Crystal	Space group	System	Functional	Result
(0 0 1)-oriented Tc3Co4Si surface	I4/mmm	-	r²SCAN	γ_surf 2.39 J m⁻²
SrMnSb2	P4/nmm	-	r2SCAN+DMFT at 600 K with a fixed double counting	relative resistivity variation (assumed scattering rate 1/τ → 0.1/τ) 81 %
Ba5Sb2O2	P4/mmm	-	r²SCAN	density ρ 5.26 g cm⁻³; formation energy with respect to competing phases 34 meV per atom; cohesive energy of the solid 4.29 eV/atom
BiReO4	Cmcm	-	r2SCAN, for the best-conducting or the mean polarisation	energy of the first plasmon for the polarisation of highest conductivity or averaged over polarisations 2.02 eV
bismuth selenochloride	Pnma	-	HSE06, with r2SCAN's spin-orbit correction	calculated bandgap of the photodiode absorber 1.50 eV
Ag4Ga	P2_1/m	spin-orbit: if heavy	anisotropic Eliashberg theory in r2SCAN	r2SCAN superconducting critical temperature from the anisotropic Eliashberg equations with any spin–orbit coupling (SOC) correction applied 0.1 K
RbIn5S8	C2/m	-	phonons at Γ and the response to a field (r2SCAN+rVV10)	static relative permittivity supplied to AMSET 21.8; effective polar optical phonon energy ħω_po 21 meV
Cu2MgSiSe4	I-42m	-	AMSET without the carriers' screening of phonons (r2SCAN's bands fitted to HSE06's, with spin-orbit coupling)	AMSET hole drift mobility at T = 600 K 18 cm²/Vs; AMSET-calculated p-type power factor maximized over carrier concentration at 600 K 18.2 μW/(cm K²); Seebeck coefficient calculated with AMSET at 600 K and a hole concentration of 10¹⁹ cm⁻³ 439 uV/K; p-type zT_max at 600 K for an assumed κ_lat 0.59; second-best-axis μp at 600 K computed with AMSET 19 cm²/Vs; intrinsic hole–polar-phonon scattering rate at 600 K 96.8 per ps
Na2Pt(OH)6	R-3	-	r2SCAN+rVV10	lowest zone-centre optical mode frequency 85 cm^-1; highest phonon frequency at Γ with the non-analytical term correction 3672 cm^-1; static dielectric constant perpendicular to the layers 6.28
(0 1 0)-oriented InGa2N3 surface	Cmc2_1	-	r²SCAN	γ_surf 1.68 J m⁻²
Sc3CuO	Cmcm	(131) surface	r²SCAN	γ_surf 1.43 J m⁻²
CuPN2	I-42d	-	DD-r2SCANH with spin-orbit coupling	excess of the smallest direct bandgap over the fundamental bandgap at the DD-r2SCANH level 0.28 eV
ordered Cd0.75Zn0.25S	P-43m	-	r²SCAN	density ρ 4.63 g cm⁻³; formation energy with respect to competing phases 13 meV per atom; cohesive energy of the solid 2.90 eV/atom
PZT 50/50	P4mm	-	r2SCANh	volume 13.7 Å³/atom
K5AgO2S	P4/mmm	-	optB86b-vdW	density ρ 2.48 g cm⁻³; formation energy with respect to competing phases 19 meV per atom
AgMgGaSe3	Cm	-	G0W0 from r2SCAN, with spin-orbit coupling where it matters, averaged at 300 K, over all directions	G₀W₀ mean hole effective mass mh* 0.803 m_e